First-principles data

crystal & space group & case & theory & largest long-lived d-shell local moment in the paramagnetic state [Bohr magnetons] & largest unscreened (instantaneous) d-shell local moment [Bohr magnetons] \\
\hline
Hf$_{4}$CrN$_{5}$ & #166 & neutral chromium monovacancy, 40-atom cell & PBEsol+DMFT & 2.315 & 2.687 \\